crystal & system & functional & remark & segregation energy from its most stable site in bulk Cu (negative if bound) (most stable site) [eV] \\
\hline
C at the Σ19 symmetric tilt GB in fcc Cu with boundary plane (331) and tilt axis [1$\bar{1}$0] & 0.9 solute atoms per nm² & GGA-PBEsol & the same calculation in r2SCAN missed its lab check & -0.98 \\